Simulation summary

At the hybrid DFT (HSE06) level, Ag9Ir13S24 [P-31m, No. 162] shows a computed band gap of 1.76 eV. According to r²SCAN+rVV10, K2NaSbS4 [I-42m, No. 121] has a computed least direct gap of 2.60 eV. According to DFT (r2SCAN), a (130) slab of K6AlAs2 [Ibam, No. 72] has a surface energy of 0.18 J/m2. At the DFT (r2SCAN) level, Ba2InPaS6 [P2_1/c, No. 14] shows an electronic permittivity of 6.38, a lowest optical vibration of 49 cm⁻¹, a highest vibration at Γ, with the longitudinal shift of 387 cm⁻¹, a largest principal refractive index of 2.53 and a mean Born charge of In of 4.70 e. At the r²SCAN+rVV10 level, Li17Mg5Pd7Ge7Te4 [R3m, No. 160] (wavelength: 633, thickness: 10) shows a contrast of the reflectance between polarisations at 633 nm of 35 points and a redness a* less yellowness b* of 51. According to Boltzmann equation in PET-OMat, on a structure that the potential relaxed and DFT didn't, MgNiO2 [I4_1/amd, No. 141] (temperature: 300) has a mean lattice thermal conductivity at 300 K by the Boltzmann equation in a learned potential of 26.83 W/(m K), a lattice thermal conductivity in its best direction at 300 K by the Boltzmann equation in a learned potential of 27.35 W/(m K), a lattice thermal conductivity in its worst direction at 300 K by the Boltzmann equation in a learned potential of 25.80 W/(m K), a ratio of the best direction's lattice thermal conductivity to the worst's at 300 K by the Boltzmann equation in a learned potential of 1.06, a mean lattice thermal conductivity with one isotope of each element at 300 K by the Boltzmann equation in a learned potential of 27.40 W/(m K) and a mean width of the phonons, as a share of their frequency, at 300 K by the Boltzmann equation in a learned potential of 1.43 %. According to r²SCAN+rVV10, LaY3Rh3PtSbTe3 [R3m, No. 160] has an energy above competing phases of 40 meV/atom and a cohesive energy of 5.52 eV/atom. At the hybrid DFT (HSE06) level, AgCl (silver monochloride) [P6_3/mmc, No. 194] shows a computed least direct gap of 2.39 eV. In the lab, AgCl (Fm-3m) shows a smallest direct gap of 5.15 eV. According to DFT (r2SCAN), Mg2InSbSe2 [Imm2, No. 44] has a computed band gap of 1.49 eV. According to DFT (r2SCAN), CaYMg2Sn2Bi2 [P4mm, No. 99] has a volume of 27.8 Å³/atom. At the DFT (r2SCAN) level, PrNi5P2 [Immm] shows a volume of 13.3 Å³/atom. According to DFT (r2SCAN), NdDyBiO4Br [P4mm, No. 99] (remark: 4f moments left out) has a net moment of 0.00 μB/atom. At the r²SCAN+U+rVV10, with HSE06's ε∞ level, PbCu2O3 [Pmmn, No. 59] shows a static permittivity of 13.8. According to DFT (r2SCAN), Hf4Al4C5 [P-6m2, No. 187] has an energy of formation of -0.67 eV/atom. At the DFT (r2SCAN) level, Sc3Te2S2 [C2/m, No. 12] shows a volume of 23.8 Å³/atom. According to r²SCAN+U, Sr2NiTaO6 [I4/m, No. 87] (remark: the magnetic order is undecided) has a largest atomic moment of 1.12 μB, a magnetisation of 0.00 T, a size of the spin polarisation at Fermi level of 0.00 % and a lead of parallel spins over the best other order of 0.0 meV per magnetic atom. At the DFT (r2SCAN) level, Sc3B5C [P-62m, No. 189] shows a density of 3.84 g/cm³, an energy above competing phases of -3 meV/atom, a cohesive energy of 6.48 eV/atom and a states at Fermi level of 0.26 per eV per atom. According to r²SCAN, with a core hole, ZnSc15N16 [Im-3m, No. 229] (element: Sc) has a mean Sc 2p3/2 binding energy with a core hole of 397.83 eV and a range of the Sc 2p3/2 binding energies over the sites of 0.20 eV. At the DFT (r2SCAN) level, Hf2RhIr [Fm-3m] shows an energy of formation of -0.96 eV/atom. According to a thermal average over PBEsol's bands (fitted to HSE06's, with spin-orbit coupling), CuAlTe2 (copper aluminium ditelluride) [Pmc2_1, No. 26] (carriers: electrons) has an electrons' conductivity mass on HSE06's bands of 0.283 mₑ. According to DFT (r2SCAN), Tc3Ge [P6_3/mmc, No. 194] (remark: the magnetic order is undecided) has a largest atomic moment of 0.45 μB, a magnetisation of 0.00 T, a size of the spin polarisation at Fermi level of 0.00 % and a lead of parallel spins over the best other order of -3 meV per magnetic atom. According to DFT (r2SCAN), K2GaAlSn4 [P2_1, No. 4] has a bulk modulus of 38 GPa. According to r²SCAN, for the best-conducting or the mean polarisation, Sr4TiMo3O12 [P4/mmm] (wavelength: 633, thickness: 10) has an energy of the lowest plasmon for the best-conducting or the mean polarisation of 0.65 eV and a photon energy at which transitions between bands give an ε2 of 1 for the best-conducting or the mean polarisation of 0.92 eV. At the r²SCAN+rVV10 level, GeAsP [Pbam, No. 55] (temperature: 300) shows a lattice thermal conductivity in its best direction at 300 K by the Boltzmann equation in r2SCAN of 38.30 W/(m K), a mean lattice thermal conductivity with one isotope of each element at 300 K by the Boltzmann equation in r2SCAN of 16.21 W/(m K), a share of the heat-carrying phonons' scattering that is by four-phonon collisions at 300 K by the Boltzmann equation in r2SCAN of 7.0 %, a free path beyond which half of the heat is carried at 300 K by the Boltzmann equation in r2SCAN of 74.9 nm, a lattice thermal conductivity along a at 300 K by the Boltzmann equation in r2SCAN of 5.02 W/(m K) and a lattice thermal conductivity along b at 300 K by the Boltzmann equation in r2SCAN of 1.93 W/(m K). According to DFT (PBEsol), Sr4Al2Ir2SbAsO6 [P4mm, No. 99] has a volume of 15.3 Å³/atom. At the hybrid DFT (HSE06) level, calcium metaborate(I) (temperature: 300) shows a lattice thermal conductivity along c at 300 K by the Boltzmann equation in HSE06 of 2.02 W/(m K). According to r²SCAN+rVV10, SrAl2Ge2As2 [R-3m, No. 166] has a computed band gap of 0.18 eV. According to DFT (r2SCAN), GaGeO2N [C2/m, No. 12] has a computed least direct gap of 2.33 eV. At the DFT (r2SCAN) level, Be2AlAsSe2 [Cmc21] (temperature: 300) shows a lattice thermal conductivity along c at 300 K by the Boltzmann equation in r2SCAN of 43.37 W/(m K). According to DFT (r2SCAN), Sr2Ga [Pnma, No. 62] has a bulk modulus of 23 GPa. At the DFT (PBEsol) level, a (11-22) slab of Sc2Hf3BP3 [P6_3/mcm, No. 193] shows a work function of 3.52 eV. According to DFT (r2SCAN), Ca4MgIr [F-43m] has a ratio of the second-greatest to the greatest of the three principal plasma energies of 1, a share of sunlight that a flat surface absorbs of 37 %, a transmittance of daylight through a film 10 nm thick of 39 %, a plasmonic quality −ε1/ε2 at 633 nm of 0.50, a reflectance at 633 nm of 57 % and a contrast of the reflectance between polarisations at 633 nm of 0 points.